DFT results

[HSE] AgCu9 [P4/mmm], (101) surface, 5.1 Å film: calculated band gap = 0.0 eV
[HSE] ordered CaIrGe0.5Si0.5 [P4mm, tetragonal], neutral missing Si atom, 24-atom cell, μ_i = μ_i(pure element) (remark: doubtful: it includes the strain energy of another functional's geometry): formation energy = 3.3 eV
[r²SCAN] HgZn3Se2Te2 [R3m]: lattice constant a = 4.237 Å, lattice constant c = 42.02 Å
[PET-OMat-S (machine-learned potential)] RbCaVI5Cl [P1, triclinic]: formation energy = -1.3 eV per atom
[r²SCAN] TiCo2NiSi2 [P21/m], (010) surface, 5.4 Å film: mean distance to the nearest neighbour = 2.286 Å, distance between the film's outermost nuclei = 3.829 Å, shortest distance between two atoms = 2.220 Å
[HSE] Ruddlesden-Popper K3Ni2F7 (remark: not the ground state): calculated widest gap near the Fermi level = 5.337 eV, calculated gap between filled and empty levels = 5.337 eV, largest spin moment on one atom = 1.810 μB
[LDA] Cd4Hg3Se3Te4 [Cm, monoclinic], neutral missing Te atom (site 1 of 4), 42-atom simulation cell: calculated gap between filled and empty levels = 0.017 eV
[HSE] LaRhAl2, slab model of the (001) surface, ~11 Å thick, indexed on the ordered crystal's axes, outermost Al replaced by Ga: work function = 4.0 eV
[M06-SX] SrTiF5 [C2/c, monoclinic]: calculated widest gap near the Fermi level = 4.321 eV, calculated gap between filled and empty levels = 4.043 eV, largest spin moment on one atom = 0.919 μB
[GGA-PBEsol] NiF3 [R-3], (11-20) surface, 9.6 Å film: mean distance to the nearest neighbour = 1.811 Å, distance between the film's outermost nuclei = 9.315 Å, shortest distance between two atoms = 1.718 Å
[MACE-MPA-0 (machine-learned potential)] Mn6Rh5Pd [Cmmm, orthorhombic]: lowest optical phonon at the zone centre (negative if imaginary) = 84.21 cm⁻¹
[r²SCAN] MoRuIr6Co4 [P-1, triclinic] (remark: doubtful): shear modulus (Hill average) = 148.4 GPa, Young's modulus (Hill average) = 379.7 GPa, highest zone-centre vibration of the computed cell = 245.2 cm⁻¹, energy of mixing from RuIr3Co2 and MoIr3Co2 in the C2/m structure = -10.33 meV/atom, Poisson's ratio (Hill average) = 0.279, longitudinal speed of sound in a polycrystal = 5.418 km/s